Simulation summary

Crystal  Space group  Case  Method  Remark  Result
UCuGa  P-62m  -  GAM  doubtful: it relaxed to a cell whose proportions differ from the given one's by over 8%  volume 19.6 Å³ per atom
2H-CuAlO2  P63/mmc  +0.5% biaxial strain in the (10-10) plane  DFT (r2SCAN)  -  mean electron mass 0.70 electron masses
tetragonal AgIn5  P4/mmm, No. 123  -  OFR2  -  density of states within about 0.2 eV of the Fermi level 0.419 states/eV per atom
ZnIn4P4Se  R3m  +2.4% biaxial strain in the (0001) plane  r2SCAN50  doubtful: the k-mesh, or the interpolation on it, may be too coarse  computed smallest direct gap 3.288 eV